Within r2SCAN+rVV10, BaPt2Bi2 in P21/m is found to have a DOS at the Fermi level (SOC included) of 0.49 per eV per atom.

Ag(NH3)CN in Pbcm was studied in r2SCAN+rVV10, where its number of electrons in occupied 1s states per H atom equals 0.4 and its normalized first moment of the occupied H 1s projected density of states about the VBM equals -7.42 eV.

intermetallic Ba5In5Sn in P-6m2 was studied in DFT-r2SCAN, where its hyperbolic bandwidth equals 0.00 eV and its average imaginary part of the interband relative permittivity (800–2500 nm) equals 25.

Within DFT-r2SCAN, intermetallic MgNiBi in P4/nmm is found to have a Ni quadrupolar coupling magnitude of 4.19 MHz, a highest Ni NQR frequency of 2.09 MHz, a bismuth electric field gradient (Vzz) of -22.3 ×10²¹ V/m², an EFG asymmetry parameter η at the Bi site of 0.00, a Bi quadrupolar coupling magnitude of 228 MHz and a highest Bi NQR frequency of 38.0 MHz.

Within DFT-r2SCAN, zirconium cobalt germanide (Zr2Co3Ge) in P6_3/mmc is found to have a mean net atomic charge of Zr from Bader analysis of 1.43 e, a mean net atomic charge of Co from Bader analysis of -0.73 e and a mean net atomic charge of Ge from Bader analysis of -0.66 e.

Within r2SCAN+rVV10, AlAtBr6 in P21 is found to have a first-neighbor distance r(Al–Br) of 2.27 Å and a first-neighbor distance r(At–Br) of 2.60 Å.

Within r2SCAN with spin–orbit coupling, LiAgCu2Br4 in I-42m is found to have a spin splitting ΔEVB of 5 meV, a k-linear spin-splitting coefficient of the valence band of 0.14 eV Å and a conduction band spin-splitting energy of 0.00 meV.

Th6RuTe2 in P-62m was studied in r2SCAN+rVV10, where its unscreened Drude ħω_p equals 3.38 eV, its lowest principal unscreened plasma frequency equals 2.77 eV, its first (lowest) plasmon energy equals 14.56 eV, its plasmonic figure of merit −ε′/ε″ at 633 nm equals 0.74, its αs (opaque sample) equals 32 % and its T_lum (film thickness 10 nm) equals 25 %.

intermetallic MgNb4Pt5 in P4/mmm was studied in DFT-r2SCAN (remark: metallic, and in good metals electrons carry most of the heat), where its bulk-to-shear modulus ratio equals 1.90, its vl equals 5.10 km/s, its transverse sound velocity equals 2.84 km/s, its average elastic wave velocity vm equals 3.16 km/s, its ΘD equals 373 K and its minimum lattice thermal conductivity κ_min equals 0.94 W m-1 K-1.

intermetallic Ag4Au2Ga in Cmmm was studied in DFT-r2SCAN, where its interband ε2 at 0.5 eV equals 74, its interband ε2 at 0.75 eV equals 62, its interband ε2 at 1 eV equals 42, its interband ε2 at 1.25 eV equals 33, its interband ε2 at 1.5 eV equals 19 and its interband ε2 at 2 eV equals 11.

intermetallic Y4Cu3Ga in Pmm2 was studied in DFT-r2SCAN, where its number of electrons in occupied 4p states per Ga atom equals 2.6 and its mean energy of the filled gallium 4p states measured from the Fermi level equals -1.86 eV.

copper tantalum fluoride (CuTaF6) in I4/m was studied in DFT-r2SCAN, where its electron mass m* in the basal (ab) plane equals 17 m_0 and its electron effective mass along the c axis equals 34 m_0.

intermetallic Y2Co2In in Immm was studied in DFT-r2SCAN, where its mean Bader atomic volume of yttrium equals 16.7 Å3, its mean Bader atomic volume of cobalt equals 21.1 Å3 and its mean Bader atomic volume of indium equals 27.5 Å3.

Within DFT-HSE06, Ba2ScIrO6 in Fm-3m is found to have a largest absolute integrated magnetization in any Ir atomic sphere of 0.91 μ_B and a largest absolute integrated magnetization in any O atomic sphere of 0.11 μ_B.

Within DFT-r2SCAN, Hf4MnCu in P4/mmm is found to have a magnetic moment of 0.6 Bohr magnetons per atom.

Within r2SCAN+rVV10 shifted to the HSE06 gap, barium titanium sulfide (Ba2TiS4) in P2_1/m is found to have a direct absorption onset at α = 1 μm⁻¹ of 3.42 eV, a computed absorption edge offset above Eg of 0.12 eV, a direct absorption onset at α = 10 μm⁻¹ of 3.61 eV, a direct optical absorption coefficient α at λ = 589 nm of 0.00 per μm and an ideal solar cell efficiency for a 0.5 μm thick absorber with direct absorption only of 1.7 %.

barium bismuth aluminum selenide (Ba2BiAlSe5) in Cmc2_1 was studied in r2SCAN+rVV10, where its CBM effective mass equals 0.54 m_0.

Within DFT-r2SCAN, intermetallic Fe3Pt4Ag in P4/mmm is found to have an absorption cross section per particle volume (C_abs/V) for a small sphere immersed in water, 400 to 700 nm of 13 μm²/μm³ and an absorption cross section per particle volume (C_abs/V) for a small sphere immersed in water, 700 to 1350 nm of 5.0 μm²/μm³.

C2H4N8O6 in P-1 was studied in DFT-HSE06, where its computed minimum direct energy gap equals 4.36 eV and its computed band gap with SOC equals 4.31 eV.

RbFeAs2O7 in P-1 was studied in r2SCAN+U, where its computed band-gap energy equals 3.1 eV.

Within DFT-r2SCAN, thallium strontium tin oxide (Tl2SrSnO6) in R3 is found to have a mean net atomic charge of Tl from Bader analysis of 1.56 e, a mean net atomic charge of Sr from Bader analysis of 1.63 e, a mean net atomic charge of Sn from Bader analysis of 2.53 e and a mean net atomic charge of O from Bader analysis of -1.21 e.

Within DFT-r2SCAN, calcium iron nickel germanide (Ca2FeNi3Ge4) in P-4m2 is found to have a mean net atomic charge of Ca from Bader analysis of 1.39 e, a mean net atomic charge of Fe from Bader analysis of 0.20 e, a mean net atomic charge of Ni from Bader analysis of -0.46 e and a mean net atomic charge of Ge from Bader analysis of -0.40 e.

YScGeO5 in C2/c was studied in DFT-r2SCAN, where its hole eff. mass (4° from ab-plane normal) equals 0.81 m_0, its mh* along b equals 4.3 m_0 and its hole effective mass at 4° from the a axis equals 4.9 m_0.

intermetallic MgAgZn2 in Pmmn was studied in DFT-r2SCAN, where its PDOS(EF) of silver 4d orbitals per eV per atom of Ag equals 0.032 and its PDOS(EF) of zinc 3d orbitals per eV per atom of Zn equals 0.004.